| formula | symmetry | system | method | remark | result |
|---|---|---|---|---|---|
| the gas-phase ion-pair formation e⁻ + OsOCl3 → OsCl3⁺ + O⁻ + e⁻ | - | - | r2SCAN-D4//ωB97X-D3(BJ) | not checked against measurements | reaction threshold energy from thermochemistry at 0 K 12.51 eV |
| free-standing (100) slab of polar orthorhombic (Pca21) ZrO₂ with 6 cation layers | - | polar axis along c, under +3% biaxial strain, clean surfaces | LDA on r2SCAN+rVV10 geometries | not checked against measurements | ΔE_bulk of the parent crystal at the same strain vs. the strain-free m-phase (P21/c) 169.5 meV per cation |
| the reaction cyclo[C(CH2CH3)CH2CH2CH2CH2CH2]* → cyclo[C(CH2CH3)CH2CH2CH2CH2CH]* + H* on Mo(321) | - | - | harmonic transition-state theory on optB88-vdW//rev-vdW-DF2 | the same calculation in rev-vdW-DF2 missed its lab check on barriers | decadic logarithm of the forward rate coefficient in s⁻¹ at 200 °C 12.0; decadic logarithm of the forward rate coefficient in s⁻¹ at 300 °C 12.2; decadic logarithm of the forward rate coefficient in s⁻¹ at 400 °C 12.4; log10 of the reverse reaction rate per site in s⁻¹ at unit coverages and 300 °C 5.0 |
| gas-phase dissociative ionization e⁻ + CuCp(NCMe) → CuCp⁺ + MeCN + 2 e⁻ | - | NCMe: acetonitrile | ωB97M-V//ωB97X-D3(BJ) | not checked against measurements | reaction threshold energy from thermochemistry at 0 K 8.91 eV |
| gas-phase reaction LaCl2(OtBu) → LaCl2 + OtBu | - | - | a collision-limit estimate on ωB97M(2)//PBE0-D3(BJ) | not checked against measurements | upper bound on log10(k∞/s⁻¹) at 200 °C -36.6; upper bound on log10(k∞/s⁻¹) at 300 °C -26.9; upper bound on log10(k∞/s⁻¹) at 400 °C -20.1 |
| unsupported 6-cation-layer HfO₂ (1̄11) slab cleaved from the monoclinic P21/c phase | - | bare, doped with 1 Al for Hf and 1 interstitial H per 44 Å² cell, dopants in the second cation layer | one-shot HSE06 on r2SCAN+rVV10 orbitals and geometries | the same calculation in r2SCAN+rVV10 missed its lab check | solute segregation energy E_segr from the film's mid-thickness (negative for favourable segregation) -0.255 eV per Al |
| gaseous Mo(NtBu)F | - | name: (tert-butylimido)fluoromolybdenum | ωB97X-D3(BJ) | - | Hirshfeld charge on Mo 0.55 e; q_Hirshfeld(NtBu) -0.20 e; Hirshfeld charge on F -0.35 e; Hirshfeld spin density on Mo 3.07; NtBu spin population (Hirshfeld) -0.11; Hirshfeld spin density on F 0.04 |
| bare Ir(111) | - | Cl atom (bonded to Ta) of intact adsorbed TaCl5, coverage 0.98 per nm² | r2SCAN+rVV10 | - | bond length d(Cl-Ta) 2.33 angstrom; height above the topmost non-hydrogen atom of the adsorbate-free surface 4.5 angstrom |
| wurtzite Al0.75Sc0.25N with Y on 8.33% of the cation sites | - | (0001) film at -1% biaxial strain, one quasi-random Al32Sc12Y4N48 cell, single domain | r2SCAN+rVV10 | not checked against measurements | elastic constant C11 300 GPa; elastic constant C12 157 GPa; elastic constant C13 130 GPa; elastic constant C33 243 GPa; elastic constant C44 88 GPa |
| clean Ru(0001) surface | - | C atom (in C10H9Ru; bonded to H and 2 C, and to 2 Ru of the surface; one of 2 alike) of reacted RuCp2 (split into C10H9Ru (on Ru) and H (on Ru)), surface coverage 0.99 nm⁻² | r2SCAN ΔSCF on r2SCAN+rVV10 geometries | not checked against measurements; other products may be lower | C 1s core-level shift relative to C bonded to H, 2 C and Ru in gas-phase RuCp2 (adsorbate-free surface's work function added) -0.49 eV; initial-state part of the C 1s shift (relative to C bonded to H, 2 C and Ru in gaseous RuCp2, after adding the adsorbate-free surface's work function) 2.29 eV; final-state (screening) part of the C 1s shift (relative to C bonded to H, 2 C and Ru in gaseous RuCp2, after adding the adsorbate-free surface's work function) -2.78 eV |
| bixbyite diindium trioxide | - | interstitial Na (Naᵢ) | HSE06 | - | dNN(Na–O) at q = +1 2.27 angstrom |
| SiO₂/Si₀.₇₅Ge₀.₂₅(001) strained to Si | - | Si dangling bond (backed by two Si and one Ge, a centre of the Pb family) near the interface, 0.9 Å into the Si0.75Ge0.25 from interface 1, total charge +1, reaction: Si-H + H in a bond of the channel → bare Si + H2 | HSE06 | one path at one site in one model; the reactants have a lower arrangement; this method missed its lab check | energy of the reaction's starting state measured from an isolated uncharged dangling bond, H₂ in vacuum and a hole at the Si₀.₇₅Ge₀.₂₅ valence-band top -0.03 eV |
| Ti(C₂H₅)I₃ adsorbate on γ-phase TiAl(110) with Al termination | - | - | optB88-vdW//rev-vdW-DF2 | the same calculation in rev-vdW-DF2 missed its lab check | formation energy w.r.t. Ti(s) + CH₄(g) + HI(g) + H₂(g) -4.60 eV |
| β-trisilicon tetranitride | - | Sb at the N position (SbN), charge +1, spin 1/2, on the N site with 3 Si at a mean 1.74 Å, about Cs symmetry, nucleus: Si with 4 N at 1.70 to 1.84 Å, 4.99 Å from the atom with the most spin | r2SCAN on HSE06 geometries | this charge is never the stable one; the isotropic part lacks core polarization | A_iso(²⁹Si) -13.5 MHz; silicon-29 dipolar hyperfine coupling constant (A∥ − A_iso)/2 -1.01 MHz |
| Al7BN8 | Cm | Zn on Al's site, an ordered alloy, on the 4b site with 4 N neighbours at a mean 1.90 Å, with the pure elements as reservoirs | HSE06 | not checked against measurements | formation energy with the Fermi level at midgap 3.11 eV; stable charge state q at midgap EF -1 e; formation energy in the +3 charge state with the Fermi level at the valence band maximum 2.09 eV; formation energy in the +2 charge state with the Fermi level at the valence band maximum 2.11 eV; formation energy in the -1 charge state with the Fermi level at the valence band maximum 5.63 eV |
| amorphous SiO2 with 4.1 OH per nm² | - | etch step (*O)2SiF2 + HBr(g) → (*O)SiBrF2 + *OH (HBr breaking the Si-O back bond; once the site has reacted with 1 HF), at the Si that starts bonded to F at 1.57, F at 1.58, O at 1.60 and O at 1.61 Å, whose 1.61 Å bond breaks, 1.45 nm² cell | HSE06-D3(BJ)//r2SCAN+rVV10 with a ωB97M-V cluster correction | not checked against measurements; one patch of a glass that a learned potential made; one site of one small amorphous model; the surface is metastable, as it has a lower form | energy of adsorption before reaction (negative = favourable) -0.45 eV; ΔE (separated reactants → product) 0.08 eV |